Calculations on Sr2AgGa3Ge4 (P-4m2) with r2SCAN yield a ρλ along the worst axis of 107 ×10⁻¹⁶ Ω m².

With r2SCAN, we obtain for Mg4RhAg3 (P4/mmm) a ρλ along the worst axis of 16.9 ×10⁻¹⁶ Ω m².

With r2SCAN+rVV10, we obtain for Sn2SbTe (R-3m) a ρλ along the worst axis of 11.9 ×10⁻¹⁶ Ω m².

Calculations on AgGa3Al3 (P-1) with r2SCAN yield a ρλ along the worst axis of 9.89 ×10⁻¹⁶ Ω m².

With r2SCAN, we obtain for Ba2CuZn6Al (R-3m) a ρλ along the worst axis of 22.3 ×10⁻¹⁶ Ω m².

Calculations on Ga6Al (P4/nbm) with r2SCAN yield a ρλ along the worst axis of 11.5 ×10⁻¹⁶ Ω m².

With r2SCAN+rVV10, we obtain for Sr2EuSe3 (P-3m1) a ρλ along the worst axis of 852 ×10⁻¹⁶ Ω m² and a current spin polarization of 100 %.

Calculations on Fe2Co13 (P-1) with r2SCAN yield a ρλ along the worst axis of 8.52 ×10⁻¹⁶ Ω m² and a current spin polarization of 68 %.